First-principles data

Q: What does TASK give for an O vacancy near the interface of SiO2 on the polar faces of GaN (4.8 Å into amorphous SiO2 from interface 2 (N face, (000-1), of GaN), site bonded to 2 Si) (remark: one site in one model; a metastable level in HSE06; a nearby site is lower; a lower state of another sort isn't counted; the same calculation in HSE06 missed its lab check)?
A: The ε(+2/+1) − E_VBM, GaN is 0.93 eV.

Q: What does HISS give for an H interstitial near where Al2O3 meets the (0001) face of GaN (1.3 Å inside GaN from interface 1, where its (0001) Ga face meets Al2O3, bonds to 1 N in charge state +1 and to 1 Ga in charge state -1) (remark: one site in one model; a metastable level in HSE06; the H stays a proton, with its electrons on the stack's own atoms; the same calculation in HSE06 missed its lab check)?
A: The ε(+1/0) − E_VBM, GaN is 3.58 eV.

Task: estimate the HSE result for V_N near the interface of coherently strained Al0.25Ga0.75N on GaN(0001) (0.9 Å into the GaN from interface 2 (N-face (000-1) GaN against Al0.25Ga0.75N), site bonded to 1 Al + 3 Ga) (remark: one site in one model; one charge is only metastable; this method missed its lab check).
Answer: ε(0/-1) − E_VBM, GaN 3.34 eV, trap level (0/-1) below E_C of GaN -0.13 eV, ε(0/-1) − E_VBM, Al0.25Ga0.75N 3.54 eV and trap level (0/-1) below E_C of Al0.25Ga0.75N 0.17 eV

Q: What does HSE give for an N vacancy near the interface of Si3N4 on the polar faces of GaN (5.5 Å into amorphous Si3N4 from interface 1 (Ga face, (0001), of GaN), site bonded to 3 Si) (remark: one site in one model; includes a wider rearrangement of the stack; the defect moves or rebonds away from this site; not converged with the cell's size; this method missed its lab check)?
A: The ε(+1/-1) − E_VBM, GaN is 2.40 eV, the trap level (+1/-1) below E_C of GaN is 0.81 eV, the E_t − E_v (+1/-1), a-Si3N4 is 2.02 eV and the (+1/-1) charge transition level below the CBM of amorphous Si3N4 is 2.42 eV.